Relaxed structures from a DFT study of interstitial Si in Ge4SeS3 (P-1)

They can include metastable forms and reference structures, such as a clean host or a free molecule. Learned potentials proposed many of the starting structures, and made any amorphous part.

A periodic cell (Ge32S24Se8Si), relaxed in DD-RSH-CAM:
65
Lattice="2.3529 -11.3034 -0.0003 -11.5463 -0.0593 -0.0006 -3.515 2.8268 -10.6645" pbc="T T T"
Ge -1.12 -7.387 -9.535
Ge -4.856 -4.466 -9.498
Ge -6.867 -7.372 -9.422
Ge -8.017 -1.805 -9.37
Ge -2.286 -1.797 -9.432
Ge -5.614 0.944 -9.381
Ge -11.417 0.993 -9.351
S -7.25 -4.963 -9.15
Ge -10.502 -4.611 -9.242
S -4.713 -2.02 -9.239
S -9.194 -7.89 -9.074
S -3.4 -7.949 -9.131
S -10.434 -2.195 -9.074
S -13.806 0.561 -9.074
S -8.028 0.611 -9.087
S -1.527 -5.038 -8.936
Si -2.717 -5.447 -7.092
S -4.636 -4.497 -7.131
Se -0.569 -7.803 -7.014
Se -6.179 -7.736 -6.969
S -9.953 -5.006 -6.953
S -5.142 0.642 -7.046
S -10.861 0.661 -7.005
Se -7.515 -2.156 -6.881
Se -1.73 -2.018 -6.804
Ge -4.924 -1.865 -6.786
Ge -3.531 -7.772 -6.748
Ge -9.628 -7.419 -6.718
Ge -7.522 -4.697 -6.743
Ge -10.741 -1.722 -6.694
Ge -2.8 0.969 -6.706
Ge -8.477 1.051 -6.73
Ge -1.574 -4.112 -5.419
Ge -9.836 -9.565 -3.995
Ge -4.123 -9.482 -4.02
Ge -7.657 -6.824 -3.963
Ge -10.854 -3.859 -4.036
Ge -5.567 -3.799 -3.955
Ge -3.057 -0.974 -3.986
Ge -1.805 -6.746 -3.912
Ge -8.71 -1.309 -3.948
Se -10.854 -6.41 -3.765
Se -5.167 -6.33 -3.807
S -7.468 -9.232 -3.705
S -1.728 -9.127 -3.694
S -3.027 -3.426 -3.657
Se -12.081 -0.778 -3.713
Se -6.258 -0.7 -3.711
S -8.266 -3.674 -3.594
S 0.038 -3.534 -1.682
S -4.574 -9.123 -1.65
S 1.192 -9.132 -1.627
S -2.297 -6.294 -1.594
S -9.165 -0.766 -1.599
S -3.421 -0.639 -1.607
S -7.995 -6.451 -1.545
S -5.634 -3.524 -1.547
Ge -6.947 -9.621 -1.357
Ge -1.204 -9.529 -1.334
Ge -10.385 -6.779 -1.271
Ge -4.716 -6.706 -1.32
Ge -2.316 -3.878 -1.281
Ge -8.02 -4.005 -1.238
Ge -11.521 -1.186 -1.236
Ge -5.775 -1.093 -1.208

A periodic cell (Ge32S24Se8Si, charge -1, net moment 1 μB), relaxed in DD-RSH-CAM:
65
Lattice="2.3529 -11.3034 -0.0003 -11.5463 -0.0593 -0.0006 -3.515 2.8268 -10.6645" pbc="T T T"
Ge -10.326 -4.602 -9.707
Ge -6.782 -7.497 -9.517
Ge -8.015 -1.786 -9.457
Ge -12.574 -7.468 -9.428
Ge -4.415 -4.645 -9.45
Ge -2.255 -1.735 -9.448
Ge -11.418 0.942 -9.398
Ge -5.692 1.032 -9.354
S -9.147 -7.952 -9.201
S -6.794 -5.065 -9.244
S -10.37 -2.246 -9.156
S -3.407 -7.845 -9.099
S -12.642 -5.051 -9.113
S -4.609 -2.212 -9.103
S -13.842 0.616 -9.089
S -8.095 0.628 -9.081
Si -9.403 -5.359 -7.534
S -4.123 -4.98 -7.113
S -11.034 0.762 -7.071
Se -6.346 -7.796 -6.997
Se -0.483 -7.79 -6.955
Se -7.485 -2.2 -6.978
S -5.127 0.619 -7.028
Ge -7.139 -4.69 -6.9
Se -1.73 -2.13 -6.924
Ge -9.482 -7.686 -6.816
Ge -3.848 -7.328 -6.754
Ge -10.716 -1.819 -6.759
Ge -1.571 -4.676 -6.748
Ge -4.983 -1.783 -6.745
Ge -8.687 0.976 -6.721
Ge -2.745 0.992 -6.724
S -10.68 -4.274 -6.28
Ge -7.694 -6.785 -4.082
Ge -9.904 -9.577 -4.003
Ge -4.122 -9.545 -4.001
Ge -1.927 -6.75 -3.964
Ge -5.275 -3.879 -3.978
Ge -8.864 -1.156 -3.957
Ge -3.03 -1.157 -3.995
Se -5.169 -6.413 -3.77
S -7.535 -9.181 -3.72
S -1.764 -9.161 -3.671
Se -10.958 -6.439 -3.725
Ge -11.121 -3.889 -3.731
Se -12.072 -0.817 -3.726
Se -6.336 -0.767 -3.743
S -8.72 -3.543 -3.599
S -2.898 -3.535 -3.617
S -8.087 -6.362 -1.704
S -4.628 -9.19 -1.641
S 1.186 -9.174 -1.617
S -2.295 -6.342 -1.587
S -5.761 -3.561 -1.61
S -9.247 -0.702 -1.59
S -3.441 -0.689 -1.618
Ge -7.019 -9.575 -1.353
Ge -1.196 -9.577 -1.325
Ge -10.45 -6.813 -1.267
Ge -4.68 -6.788 -1.265
Ge -8.159 -3.964 -1.281
S -0.011 -3.51 -1.309
Ge -5.803 -1.148 -1.256
Ge -2.411 -3.93 -1.219
Ge -11.609 -1.135 -1.192

A periodic cell (Ge32S24Se8Si, charge -2), relaxed in DD-RSH-CAM:
65
Lattice="2.3529 -11.3034 -0.0003 -11.5463 -0.0593 -0.0006 -3.515 2.8268 -10.6645" pbc="T T T"
Ge -10.274 -4.635 -9.693
Ge -6.79 -7.476 -9.52
Ge -4.426 -4.657 -9.481
Ge -12.56 -7.452 -9.417
Ge -8.038 -1.796 -9.438
Ge -2.265 -1.748 -9.424
Ge -11.407 0.951 -9.402
Ge -5.684 1.01 -9.362
S -9.152 -7.942 -9.208
S -6.795 -5.06 -9.204
S -3.399 -7.866 -9.127
S -12.594 -5.052 -9.069
S -10.382 -2.266 -9.125
S -4.63 -2.224 -9.105
S -13.835 0.614 -9.09
S -8.095 0.627 -9.097
Si -9.377 -5.317 -7.541
S -4.053 -5.012 -7.182
S -11.029 0.774 -7.086
Se -6.343 -7.796 -7.013
Se -7.52 -2.182 -6.967
S -5.119 0.596 -7.035
Se -0.513 -7.79 -6.95
Se -1.766 -2.116 -6.906
Ge -9.498 -7.638 -6.821
Ge -3.831 -7.337 -6.791
Ge -7.132 -4.707 -6.82
Ge -1.538 -4.676 -6.692
Ge -10.732 -1.828 -6.736
Ge -5.014 -1.815 -6.747
Ge -8.688 0.968 -6.74
Ge -2.739 0.991 -6.73
S -10.641 -4.247 -6.24
Ge -7.696 -6.776 -4.123
Ge -9.902 -9.567 -4.034
Ge -4.142 -9.533 -3.989
Ge -1.933 -6.743 -3.957
Ge -5.284 -3.874 -3.99
Ge -8.868 -1.163 -3.952
Ge -3.027 -1.171 -4.004
S -7.535 -9.174 -3.753
Se -5.182 -6.404 -3.808
S -1.779 -9.162 -3.67
Se -10.966 -6.436 -3.728
Ge -11.112 -3.882 -3.74
Se -12.074 -0.811 -3.728
Se -6.344 -0.757 -3.738
S -8.703 -3.548 -3.582
S -2.894 -3.547 -3.617
S -8.08 -6.373 -1.738
S -4.661 -9.167 -1.637
S 1.183 -9.17 -1.637
S -2.276 -6.349 -1.586
S -5.763 -3.562 -1.599
S -9.256 -0.704 -1.592
S -3.442 -0.696 -1.625
Ge -7.057 -9.553 -1.356
Ge -1.196 -9.58 -1.329
Ge -10.437 -6.812 -1.27
Ge -4.705 -6.764 -1.268
Ge -8.153 -3.985 -1.268
S -0.01 -3.502 -1.287
Ge -2.399 -3.944 -1.213
Ge -5.804 -1.152 -1.249
Ge -11.609 -1.138 -1.185
